tantalum heminitride (P-31m, no. 162), He bound to the Ta vacancy / r2SCAN (remark: not checked against measurements) / log10 of the vacancies per host atom needed to trap half of the He (100 °C): -50.4 / log10 of the vacancies per host atom needed to trap half of the He (400 °C): -28.0 / log10 of the vacancies per host atom needed to trap half of the He (800 °C): -17.5
RhSi (Pnma), He trapped at a vacancy of Si / r2SCAN (remark: not checked against measurements) / log10 of the vacancies per host atom needed to trap half of the He (100 °C): -34.9 / log10 of the vacancies per host atom needed to trap half of the He (400 °C): -19.8 / log10 of the vacancies per host atom needed to trap half of the He (800 °C): -12.8